Calculated properties

LaO$_4$Sb (No. 15); PBEsol; density 6.384 g/cm³; mean distance to the nearest neighbour 1.995 Å; lattice constant a 7.550 Å; lattice constant b 11.59 Å; lattice constant c 5.336 Å; β of the conventional cell 133.6 °
Au$_3$MoZn$_2$ (No. 123); LAK (remark: doubtful: it includes the strain energy of another functional's geometry); formation energy 0.07 eV/atom
N$_2$Sc$_3$ (No. 166); HSE06; volume 14.2 Å³/atom
Ba$_2$ClGaO$_3$ (No. 129); r2SCAN; density 5.717 g/cm³; mean distance to the nearest neighbour 2.334 Å; lattice constant a 4.021 Å; lattice constant c 15.37 Å; mean distance from the Ga site to its 5 nearest neighbours 2.008 Å
AlC$_4$Hf$_2$Zr (No. 47); PBEsol; density of states within about 0.2 eV of the Fermi level 0.387 states/eV per atom; shear modulus (Hill average) 131.5 GPa; Young's modulus (Hill average) 329.9 GPa; Poisson's ratio (Hill average) 0.254; longitudinal speed of sound in a polycrystal 6.603 km/s; transverse speed of sound in a polycrystal 3.792 km/s
V$_2$W (No. 164); PBEsol; elastic constant C13 200.3 GPa; elastic constant C33 320.7 GPa; elastic constant C44 78.81 GPa; Drude plasma energy (mean over directions) 6.651 eV; Drude plasma energy (in the basal plane) 6.702 eV; Drude plasma energy (along c) 6.545 eV
ordered Ta$_{1.5}$Nb$_{0.5}$Re (No. 123); r2SCAN+rVV10; theoretical band gap 0.00 eV
HfPb2 (P4/nmm), on the lattice of HfSb2; LDA; density of states within about 0.2 eV of the Fermi level 0.650 states/eV per atom
HfPt$_2$Te$_6$ (No. 148); rVV10; volume 29.3 Å³/atom
CoGa$_2$S$_4$ (No. 82); MACE-MPA-0 (machine-learned potential); volume 20.7 Å³/atom
IrRhW$_2$ (No. 25); LDA; density of states within about 0.2 eV of the Fermi level 0.654 states/eV per atom; mean Fermi velocity 5.573 10⁵ m/s
In4PSb3 (P3m1); PBEsol; lowest optical phonon at the zone centre (negative if imaginary) 26.92 cm⁻¹
C$_2$Hf$_3$N$_2$Zr (No. 25); r2SCAN; electron-phonon coupling constant λ 0.369; electrons' mean free path at 300 K 11.48 nm
CoNi$_3$ (No. 166), +2.4% biaxial strain in the (0001) plane, other dimensions held; PBEsol; lowest optical phonon at the zone centre (negative if imaginary) 107.7 cm⁻¹
RhRu2Al3 (P4/mmm); M06-SX; density of states within about 0.2 eV of the Fermi level 0.241 states/eV per atom
K$_2$Se$_4$TlV (No. 121); RS-DDH; theoretical band gap 2.46 eV